First-principles data

monoclinic Ba4SrAu [P21/m, No. 11] was studied in r2SCAN, where its magnetic moment equals 0.12 μ_B/atom.
tetragonal Fe5CoPt2 [I4/mmm, No. 139] was studied in r2SCAN, where its D(EF) with spin-orbit interaction equals 0.59 per eV per atom and its atomization energy per atom with SOC equals 4.93 eV atom⁻¹.
Within r2SCAN, monoclinic Pd8SiAs2 [C2/m, No. 12] is found to have an electron occupation of the 4d subshell per palladium atom of 9.3, a centre of gravity of the occupied Pd 4d states with respect to the Fermi energy of -3.14 eV, an electron occupation of the 3p subshell per silicon atom of 2.7, a centre of gravity of the occupied Si 3p states with respect to the Fermi energy of -4.34 eV, an electron occupation of the 4s subshell per arsenic atom of 1.6 and a centre of gravity of the occupied As 4s states with respect to the Fermi energy of -12.14 eV.
Within r²SCAN+rVV10, monoclinic Pb(NH3)2Br2 [C2/m, No. 12] is found to have an E_form of -0.57 eV atom⁻¹.